Computed values

Within transition-state theory on rev-vdW-DF2 on r²SCAN+rVV10 geometries, one HF molecule in low-k organosilicate glass (SiCOH) with a 1:1 CH3:Si ratio (Si22C22O33H66 supercell) (remark: not checked against measurements; the glass is a bond-switching model; may hold only below about 10^3 Pa; uncertain by an order of magnitude or more; a real film may be far more permeable; in some cells a lower path may be missing, or one of the path's saddles is unconfirmed, so the barrier may be too low, or the top is approximate, as no saddle converged) is found to have a log10 of the permeability in mol/(m s Pa) (dilute gas, 25 °C, median over 5 cells) of -14.4.